Calculated properties

We ran r2SCAN shifted to the HSE06 gap on Y$_{4}$Zr$_{3}$O$_{12}$ (No. 2) and found that its long-wavelength refractive index is 1.98, its high-frequency dielectric constant ε$_{∞}$ is 3.93, its real part of the complex refractive index at 589 nm is 2.02, its optical birefringence (λ → ∞) is 0.044, its Δn at 589 nm is 0.047 and its Abbe number is 44.

When Rb$_{2}$MgBr$_{4}$ (No. 11) is calculated with r2SCAN+rVV10, the enthalpy of formation is -1.87 eV atom⁻¹.

We ran DFT-r2SCAN on Y$_{3}$Ag$_{2}$Al$_{9}$ (No. 71) and found that its bulk modulus K is 86 GPa.

We ran r2SCAN+rVV10 on Fr2AgI5 (Fmmm) and found that its nearest-neighbour Ag–I distance is 2.65 angstrom, its NN I–I separation is 2.98 angstrom and its nearest-neighbour Fr–I distance is 3.91 angstrom.

We ran DFT-r2SCAN on MnC4N6 (P42/mnm) and found that its hole mass parallel to the c-axis is 2.8 mₑ.

When BaZn$_{2}$V$_{2}$O$_{8}$ (No. 148) is calculated with r2SCAN shifted to the HSE06 gap, the real part of the refractive index at 589 nm with the electric field perpendicular to c is 2.08 and the refractive index along the c axis at 589 nm is 2.11.

When BaPbCl$_{4}$ (No. 123) is calculated with r2SCAN+rVV10, the formation energy relative to the convex hull is 33 meV per atom, the cohesion energy is 3.98 eV atom⁻¹, the ρ$_{calc}$ is 4.47 g cm⁻³ and the ΔE$_{f}$ with SOC is -2.158 eV atom⁻¹.

When Cs$_{3}$Be$_{2}$Cl$_{8}$ (No. 166) is calculated with DFT-HSE06, the calculated energy gap for one spin direction is 7.33 eV.

We ran r2SCAN + SOC on Y$_{3}$Ag$_{4}$AlS$_{8}$ (No. 12) and found that its hole-band spin splitting is 0.00 meV, its coefficient α of the SOC-induced valence-band spin splitting is 0.00 eV Å, its conduction-band spin splitting is 0.00 meV and its spin-splitting coefficient α for conduction electrons is 0.00 eV Å.

We ran DFT-r2SCAN on RbV5Se8 (C2/m) and found that its enthalpy of formation is -1.07 eV atom⁻¹.

When Sc$_{2}$SeI$_{2}$ (No. 166) is calculated with r2SCAN+rVV10, the volume per atom is 27.6 Å3/atom.

When C$_{6}$H$_{2}$CdN$_{2}$O$_{4}$ (No. 14) is calculated with r2SCAN+rVV10, the electron effective mass m$_{n}$* (density of states) is 9.7 mₑ, the effective density of states in the conduction band at room temperature is 7.6e+20 cm^-3, the E$_{CB2}$ − E$_{CB1}$ is 0.00 eV, the hole effective mass is 2.9 mₑ, the m$_{dh}$* is 2.7 mₑ and the N$_{v}$ at room temperature is 1.1e+20 cm^-3.

When Sr$_{2}$Pt$_{2}$Ge (No. 15) is calculated with DFT-r2SCAN, the unscreened Drude ħω_p is 2.80 eV, the minimum Drude plasma frequency over polarization directions is 1.85 eV, the energy of the lowest-lying plasmon is 11.98 eV, the solar absorptance of an opaque sample is 50 %, the T$_{lum}$ (film thickness 10 nm) is 32 % and the spectral width of the hyperbolic regime is 0.00 eV.

We ran DFT-HSE06 on Ba$_{2}$PdF$_{6}$ (No. 64) and found that its calculated lowest direct bandgap is 4.13 eV and its bandgap calculated with spin–orbit coupling (SOC) is 4.04 eV.

When Sr$_{2}$RhCu$_{3}$Ge$_{4}$ (No. 115) is calculated with DFT-r2SCAN, the volume per atom is 18.5 Å3/atom.

We ran DFT-r2SCAN on Ca4SbAsO (I4mm) and found that its average QTAIM charge of Ca is 1.43 e, its average QTAIM charge of Sb is -2.10 e, its average QTAIM charge of As is -2.10 e and its average QTAIM charge of O is -1.54 e.